DFT results

When tantalum niobium nitride (Ta4Nb2N3) (Cm) ((001) in-plane biaxial strain of +1%) is calculated with DFT (r2SCAN), the lattice parameter a is 5.359 Å, the lattice parameter b is 9.256 Å, the unit-cell parameter c is 4.910 Å, the calculated density is 12.98 g/cm³, the ⟨dNN⟩ is 2.157 Å and the shortest center-to-vertex distance in the Ta coordination polyhedron is 2.150 Å.